Calculated properties

amorphous Ga-Zn oxide (Ga:Zn = 1:2), Zn atom (neighbours O at 1.94, 2.03, 2.04 and 2.47 Å; H at 1.60 Å; nearest metal Zn at 2.92 Å; 1.6 Å from the defect) at interstitial H (charge -1; as H on metal; nearest metals Zn at 1.6 Å, Zn at 2.0 Å, Zn at 2.4 Å, Ga at 2.5 Å and Ga at 2.9 Å); r2SCAN (remark: such values missed their lab check; a learned potential made the glass; usually not the lowest form at this charge; includes a lasting rearrangement of the glass); quadrupole coupling C_Q of ⁶⁷Zn: 24.5 MHz; field-gradient asymmetry η: 0.73
reaction CH<sub>3</sub>* + O* → CH<sub>2</sub>* + OH* on the Ir(100) surface; RPBE//rev-vdW-DF2 (remark: not checked against measurements); reaction energy (each species adsorbed separately): -0.43 eV
cubic PbS [Fm-3m, no. 225], (111) facet, 17.3 Å thick slab, stepped cut, 8.45 × 8.45 Å surface cell, γ = 60°, Pb atom 1.54 Å below the topmost atom on one of the two faces; r2SCAN (remark: may depend on the slab's thickness); Bader charge: 0.97 e; shortest Pb-S distance: 2.705 Å
chlorine at the Σ17 (530)[001] symmetric tilt boundary of bcc W, W substitutional site, 1.8 Å off the boundary plane, 1 solute/0.88 nm²; r2SCAN (remark: this method missed its lab check; the solute relaxes over 1 Å off that site); segregation energy from a substitutional site in bulk W (negative if bound): -2.36 eV
gaseous SnMe2I, name: iododimethyltin; G0W0@ωB97X-D3(BJ)//ωB97X-D3(BJ) (remark: not checked against measurements); binding energy of occupied level 7 (counted from the highest, with levels of like energy grouped): 10.7 eV; binding energy of occupied level 8 (counted from the highest, with levels of like energy grouped): 11.0 eV; binding energy of occupied level 9 (counted from the highest, with levels of like energy grouped): 14.4 eV; binding energy of occupied level 10 (counted from the highest, with levels of like energy grouped): 14.6 eV; binding energy of occupied level 11 (counted from the highest, with levels of like energy grouped): 14.7 eV; binding energy of occupied level 12 (counted from the highest, with levels of like energy grouped): 15.3 eV
reaction [Ce(C<sub>10</sub>H<sub>12</sub>N<sub>2</sub>O<sub>8</sub>)(H<sub>2</sub>O)<sub>2</sub>]⁻(aq) ⇌ [Ce(C<sub>10</sub>H<sub>12</sub>N<sub>2</sub>O<sub>8</sub>)(OH)]²⁻(aq) + H<sub>2</sub>O + H⁺(aq), ligand, in any protonation state: ethylenediaminetetraacetate; r²SCAN-D4/SMD//B3LYP-D4 with no outer waters and a literature proton hydration energy (remark: the same calculation in ωB97M-V/SMD missed its lab check; the method's mean absolute error on like measurements is 4.0 log units; Ce's f orbital was held fixed, which can move it by several kJ/mol); pKa at 25 °C: 12.9
a single W adatom on Mo(211); transition-state theory on RPBE with r²SCAN+rVV10's prefactor (remark: the same calculation in r2SCAN+rVV10 missed its lab check on barriers; the adatom is metastable, as it's lower once it enters or rearranges the surface; the prefactor is assumed, and may be tenfold off); rate per path of exchange with a surface atom (25 °C): 2.8e-07 s⁻¹; rate per path of exchange with a surface atom (100 °C): 0.0017 s⁻¹; rate per path of exchange with a surface atom (250 °C): 36 s⁻¹; rate per path of exchange with a surface atom (400 °C): 8900 s⁻¹
α-quartz SiO2(10-10) with 7.6 vicinal silanols per nm², reaction O-H* + Si2Cl6 → O-Si(SiCl3)Cl2* + HCl (first ligand exchange; SiCl3 = trichlorosilyl), 1.31 nm² supercell; transition-state theory on RPBE//r²SCAN+rVV10 (remark: r2SCAN+rVV10 missed its lab check on barriers); log10 of the rate of crossing the barrier in s⁻¹ (from the gas at 1 Torr, per free site, 100 °C): -26.1; log10 of the rate of crossing the barrier in s⁻¹ (from the gas at 1 Torr, per free site, 200 °C): -20.8; log10 of the rate of crossing the barrier in s⁻¹ (from the gas at 1 Torr, per free site, 300 °C): -17.2; log10 of the rate of crossing the barrier in s⁻¹ (from the gas at 1 Torr, per free site, 400 °C): -14.7
aqueous [VO(SO4)(H2O)4], distorted octahedral, doublet, ligand bound by 1 sulfuryl O; ligand, in any protonation state: sulfate; ωB97M-V/SMD//B3LYP-D4 with no outer waters; intrinsic atomic orbital charge on V: 1.43 e; intrinsic atomic orbital charge on the SO4 ligand: -1.49 e; mean intrinsic atomic orbital charge per water ligand: 0.14 e; intrinsic atomic orbital charge on the oxo ligand: -0.50 e; intrinsic atomic orbital charge on the most positive H: 0.449 e; spin population on V: 1.13
monoclinic HfO<sub>2</sub> [P2<sub>1</sub>/c, no. 14], La<sub>Hf</sub>-S<sub>O</sub> associate, charge state 0, total spin 1/2, O site with CN = 3 (avg. O–Hf 2.08 Å), point group ≈ C1; r²SCAN on HSE06 geometries (remark: this charge is never the stable one); net spin on all the Hf atoms: 0.00 electrons; net spin on all the La atoms: 0.03 electrons; net spin on all the O atoms: 0.44 electrons; net spin on all the S atoms: 0.53 electrons
WF<sub>6</sub> adsorbed on a clean amorphous Al<sub>2</sub>O<sub>3</sub> surface, undissociated, 0.90 molecules/nm²; HSE06-D3//r²SCAN+rVV10 (remark: not checked against measurements; partly dissociated, with a bond stretched by over 18%; one small patch, and a learned potential made the glass; at best metastable, as a reacted form is lower in r2SCAN+rVV10); adsorption energy (negative if bound): -2.42 eV
reaction Al(CH3)* → Al* + CH3* on Al-terminated Al3Ti(110) precovered with 5.7 Al(CH3) per nm², surface cell area 1.4 nm²; harmonic transition-state theory on r²SCAN+rVV10//rev-vdW-DF2 (remark: the same calculation in rev-vdW-DF2 missed its lab check on clean surfaces' barriers; the layer has a lower arrangement that the search missed; the barrier may be too high, as the path starts above the reactants' lowest state; the saddle has no imaginary mode on a rigid slab; the search may have missed a lower arrangement of the layer); log10 of the forward rate constant in s⁻¹ (200 °C): 3.5; log10 of the forward rate constant in s⁻¹ (300 °C): 5.0; log10 of the forward rate constant in s⁻¹ (400 °C): 6.0
the gas-phase protolysis W(NH2)F5 + NH3 → W(NH2)2F4 + HF; ωB97X-D3(BJ); W-F distance (reacting bond in the first reactant): 1.84 Å; W-F Mayer bond order (reacting bond in the first reactant): 1.06; Hirshfeld charge on the W in the first reactant: 0.92 e; H-N distance (reacting bond in the second reactant): 1.01 Å; H-N Mayer bond order (reacting bond in the second reactant): 1.00
non-crystalline In–Ga–Zn oxide with [In]:[Ga]:[Zn] = 3:1:1, O atom (neighbours Zn at 1.95 Å (which has 4 O), In at 2.11 Å (5 O), In at 2.15 Å (5 O); 2.57 Å from the defect) at interstitial H (charge -1; as H on metal; nearest metals In at 1.8 Å, In at 2.3 Å, In at 2.7 Å, In at 3.0 Å and Ga at 3.2 Å); HSE06 ΔSCF on r²SCAN geometries (remark: not checked against measurements; a learned potential made the glass; usually not the lowest form at this charge; without the cell's charged background, about 0.2 eV higher per unit of positive charge); core-level O 1s binding-energy shift (relative to its element's mean in the defect-free film): -0.72 eV
GaN, B<sub>Ga</sub>-N<sub>i</sub> associate, charge +2, Cs symmetry, local vibrational mode: the 10th highest of 11, in a phonon gap; r2SCAN; share of the mode's kinetic energy (on an N 1.46 Å from the defect's B): 0.56; share of the mode's kinetic energy (on the defect's B): 0.22; share of the mode's kinetic energy (on an N 1.47 Å from the defect's B): 0.04; share of the mode's kinetic energy (on an N 1.40 Å from the defect's N): 0.03; angle of the motion from the c axis (for the defect's B): 88 degrees
Na/F co-doped SrHfO<sub>3</sub> perovskite (1 Na replacing Sr and 1 F replacing O per 8 f.u.), cell relaxed to zero stress, most favorable configuration found, in space group Pm, pseudocubic coordinate system with a ≤ b ≤ c; PBEsol (remark: the same calculation in PBEsol on the r2SCAN+rVV10 structure missed its lab check); optical permittivity along a: 4.37; optical permittivity along b: 4.35; optical permittivity along c: 4.22
Al(CH<sub>3</sub>)<sub>3</sub> adsorbate on Rh(211) precovered with acetylacetonate (acac) at an areal density of 1.7 nm⁻², 1.78 nm² cell, acac: acetylacetonate; r²SCAN+rVV10//rev-vdW-DF2 (remark: the same calculation in rev-vdW-DF2 missed its lab check on clean surfaces; an adsorbed state may be short-lived; it may split as it lands; the slab's lower magnetic state isn't used); adsorption energy (negative if bound): -2.92 eV
rutile (TiO<sub>2</sub>), point defect Mo<sub>Ti</sub>, charge -1, spin 3/2, about D2h symmetry, nucleus: Mo with 6 O at 2.05 to 2.06 Å, part of the defect and with the most spin; DD-PBE0 on HSE06 geometries (remark: transition-metal guests' couplings missed their lab check; the orbital term is left out, and may be large); isotropic ⁹⁵Mo hyperfine coupling a: 68.6 MHz; axial ⁹⁵Mo hyperfine coupling b (A∥ = a + 2b): 1.12 MHz
cubic C [Fd-3m, no. 227], B<sub>C</sub>-V<sub>C</sub> associate, overall spin moment 0 μB when the defect charge is +1, 1 μB when it is 0; HSE06; mass-weighted displacement ΔQ between the charge states (+1/0): 0.36 amu^½ Å; largest displacement of an atom between the charge states (+1/0): 0.05 Å
ferroelectric Pca2_1 ZrO<sub>2</sub>(001) film sandwiched between Ta-terminated TaC(111) electrodes under short-circuit conditions, 8 cation layers thick, TaC (NaCl structure) strained to the film's in-plane lattice, single-domain state, abrupt interfaces, polarization zero at cubic fluorite; RPBE on r²SCAN+rVV10 geometries (remark: the same calculation in r2SCAN+rVV10 missed its lab check; includes any change in the interface's bonding); change in the electron barrier on polarization switching (pointing away from the electrode minus toward it): -0.76 eV
unsaturated bond on a Si atom bonded to three O atoms, close to the interface of SiO<sub>2</sub> on Si<sub>0.5</sub>Ge<sub>0.5</sub>(001) strained to match Si, 3.6 Å into the amorphous SiO2 from interface 2, total charge 0, reaction: Si-H + H2O → Si-OH + H2; HSE06 (remark: one path at one site in one model; an end point may not be fully relaxed; not checked against measurements); energy of the initial state relative to the neutral passivated site alone and H2O in the gas: -0.11 eV; energy of the transition state relative to the neutral passivated site alone and H2O in the gas: 1.43 eV
thermal ALD of RuAl on Al/Ru-terminated RuAl(110) from Ru(EtCp)2, then Al(CH3)3, doses: 10 Pa for 2 s then 100 Pa for 10 s, with 5 s purges; a mean-field microkinetic model on optB88-vdW//rev-vdW-DF2 (worse than guessing on published processes) (remark: this model missed its lab check; the model has no sink for the precursor's carbon, so any that stays limits growth; no growth of RuAl, with solid C favoured; that may be false, as this functional puts deposition too far uphill); net Al growth per cycle (100 °C): 0.00 atoms/nm²; net Ru growth per cycle (100 °C): 0.00 atoms/nm²; net Al growth per cycle (200 °C): 0.00 atoms/nm²; net Ru growth per cycle (200 °C): 0.00 atoms/nm²; net Al growth per cycle (300 °C): 0.00 atoms/nm²; net Ru growth per cycle (300 °C): 0.00 atoms/nm²
V_O near the a-HfO<sub>2</sub>/1L-WS<sub>2</sub> interface, at a depth of 3.0 Å in amorphous HfO<sub>2</sub> from interface 2, 4-fold coordinated by Hf; HSE06+D3(BJ) (remark: one site in one model); net spin moment (charge state +1): 1 μB; shortest distance across the vacancy, Hf-Hf (charge state +1): 3.30 Å; largest Hirshfeld spin of one atom, on Hf (charge state +1): 0.28 μB
Ga dangling bond (backed by three N) with Ge in place of the Ga near the interface of HfO2 on GaN(0001), depth 0.7 Å in the GaN, Ga-polar (0001) face against HfO<sub>2</sub>, interface 1; TASK (remark: one site in one model; shallow levels aren't counted); stable charge with the Fermi level at the VBM of GaN: 2 e; stable charge with the Fermi level at the CBM of GaN: 0.00 e